Simulation summary

Compound & Space group & Case & Functional & Cell volume per atom [Å3/atom] \\
\hline
LaZr2Ga2 & I4/mmm & - & r²SCAN & 24 \\
ordered Sr0.5Ca0.5O & I4_1/amd & -3% [110] uniaxial strain & MACE-MPA-0 (machine-learned potential) & 16 \\
PdTlKCl3Br & Pm & - & LC-ωPBE+SOC & 32 \\
CTiV & P-3m1 & 2/2 superlattice & TM & 12 \\